Computed values

low-temperature lawsonite CaAl₂Si₂O₇(OH)₂·H₂O [Pna2₁]; r2SCAN; field gradient Vzz (Ca) 1.71 ×10²¹ V/m²; field gradient's asymmetry (Ca) 0.94; quadrupole coupling size (Ca) 1.69 MHz; highest NQR line (Ca) 0.327 MHz
C2H8N4O6Zn [P-1]; r²SCAN+rVV10; bulk over shear modulus 2.85; longitudinal sound speed 4.28 km/s; transverse sound speed 2.09 km/s; mean sound speed 2.35 km/s; Debye temperature 335 K; minimum lattice thermal conductivity 1.1 W/(m K)
cubic Y₂AuIn [Fm3̄m]; r2SCAN; volume 25 Å³/atom
trigonal Ca₃Cu₂Zn₂Bi₄ [P3̄m1]; r²SCAN+rVV10; electrons per atom (filled shells, Bi 6p) 4.7; band centre from the Fermi level (filled shells, Bi 6p) -2.99 eV
PaOTe [P4/nmm]; r²SCAN+rVV10; resistivity times mean free path along worst axis 112 ×10⁻¹⁶ Ω m²; spin polarisation of current 68 %
monoclinic C₈H₁₆FeN₄Na₂O₄S₂ [P2₁/c]; r²SCAN+rVV10; field gradient Vzz (Fe) 12.0 ×10²¹ V/m²; field gradient's asymmetry (Fe) 0.12; field gradient Vzz (S) -12.3 ×10²¹ V/m²; field gradient's asymmetry (S) 0.55; quadrupole coupling size (S) 20.6 MHz; highest NQR line (S) 10.8 MHz
tetragonal ScPd₅Sn [P4/mmm]; r2SCAN; bulk modulus 146 GPa
orthorhombic Y₇RuS₅ [Cmc2₁]; r2SCAN; states at the Fermi level 0.43 per eV per atom
trigonal PbAs₄Te₇ [P3̄m1]; r²SCAN+rVV10; field gradient Vzz (Pb) -2.20 ×10²¹ V/m²; field gradient's asymmetry (Pb) 0.00
tetragonal LiAg₂PSe₄ [I4̄]; r2SCAN; electron mass (in the ab plane) 0.23 m_e; electron mass (along c) 0.26 m_e
BaLaAgTe2S [Cmcm]; r²SCAN+rVV10; electrons per atom (filled shells, Ag 4d) 9.8; band centre from the valence band top (filled shells, Ag 4d) -3.92 eV; electrons per atom (filled shells, Ba 5p) 6.0; band centre from the valence band top (filled shells, Ba 5p) -12.98 eV; electrons per atom (filled shells, La 5d) 1.9; electrons per atom (filled shells, La 4f) 0.2
monoclinic Ca₃V₂O₈ [C2/m]; GW (G0W0@r²SCAN); calculated band gap 5.9 eV [observed: Ca3V2O8 (R3c): optical gap = 3.5 eV (fundamental absorption boundary, optical absorption)]
tetragonal Er₂Au₂Sn [P4₂/mnm]; r2SCAN; interband ε2 (3 eV) 14; interband ε2 (5 eV) 5.5
orthorhombic Ir₂AgZn₃ [Cmmm]; r2SCAN; absorption of a small sphere in water (400 to 700 nm) 18 μm²/μm³; absorption of a small sphere in water (700 to 1350 nm) 5.1 μm²/μm³
orthorhombic ordered K₂ZnSn₀.₅Ge₀.₅ [Amm2]; r2SCAN; elastic constant (C11) 27.2 GPa; elastic constant (C12) 5.4 GPa; elastic constant (C13) 17.9 GPa; elastic constant (C22) 36.0 GPa; elastic constant (C23) 6.5 GPa; elastic constant (C33) 32.2 GPa
RbYSe2 [R-3m]; r²SCAN+rVV10; electron mass (in the ab plane) 0.48 m_e; electron mass (along c) 0.70 m_e
tetragonal CrNiPd₂ [P4/mmm]; r2SCAN; unscreened plasma energy of free electrons 4.99 eV; least unscreened plasma energy over polarisations 4.80 eV; plasmonic quality −ε1/ε2 at 633 nm 0.45; sunlight absorbed by an opaque piece 31 %; daylight through a 10 nm film 28 %; width of hyperbolic range 0.00 eV
LaCuZn3 [Cmcm]; r2SCAN; resistivity times mean free path along worst axis 19.8 ×10⁻¹⁶ Ω m²
triclinic CuMoO₄ [P1̄]; r²SCAN shifted to the HSE06 gap; refractive index at long wavelengths 2.15; electronic permittivity 4.60; refractive index at 589 nm 2.21; birefringence at long wavelengths 0.190; birefringence at 589 nm 0.236; Abbe number 23
triclinic C₁₄H₁₆N₂OPd [P1̄]; r²SCAN+rVV10; electron mass (at 5° from [1−10]) 8.7 m_e; electron mass (at 10° from c) 11 m_e
tetragonal Mg₂NiSn₂ [I4₁/amd]; r2SCAN; mean Bader charge (Mg) 1.50 e; mean Bader charge (Ni) -1.15 e; mean Bader charge (Sn) -0.92 e
monoclinic LaAuS₂ [Pc]; r²SCAN+rVV10 shifted to the HSE06 gap; refractive index at long wavelengths 2.43; electronic permittivity 5.89; refractive index at 589 nm 2.58; birefringence at long wavelengths 0.213; birefringence at 589 nm 0.251; Abbe number 11
tetragonal Ni₂PtAu [P4/mmm]; r2SCAN; interband ε2 (0.5 eV) 126; interband ε2 (0.75 eV) 65; interband ε2 (1 eV) 42; interband ε2 (1.25 eV) 34; interband ε2 (1.5 eV) 28; interband ε2 (2 eV) 16
hexagonal Li₂BaSiO₄ [P6₃cm]; r2SCAN; mean Bader basin volume (Li) 3.0 Å³; mean Bader basin volume (Ba) 24.0 Å³; mean Bader basin volume (Si) 2.8 Å³; mean Bader basin volume (O) 16.8 Å³